Computed values

compound	system	method	remark	⁶⁷Zn quadrupolar coupling constant C_Q [MHz]
low-density non-crystalline InGaZnO4 (mass density 5.24 g/cm³)	Zn atom (bonded to 5 O; to 4 O without the defect; 2.76 Å from the defect) at an O vacancy (charge +2; the missing O was bonded to 1 In, 1 Ga and 1 Zn; nearest metals In at 1.8 Å, Zn at 2.1 Å, Ga at 2.5 Å, Zn at 2.8 Å and Zn at 3.1 Å)	LAK on r2SCAN geometries	such values missed their lab check; a learned potential made the glass; includes a lasting rearrangement of the glass	21.6
amorphous In-Ga-Zn-O (In:Ga:Zn = 3:1:2)	Zn atom (bonded to 4 O; 2.45 Å from the defect) at interstitial H (charge -1; as a hydroxyl; nearest metals Zn at 2.4 Å, Zn at 2.4 Å, Zn at 2.6 Å, In at 2.6 Å and In at 2.7 Å)	HSE06 on r2SCAN geometries	such values missed their lab check; a learned potential made the glass; it may ionize in a larger cell; metals trap two of the electrons, and in HSE06 such forms are almost never as stable as charge +1; the sign means little, as η is near 1	22.7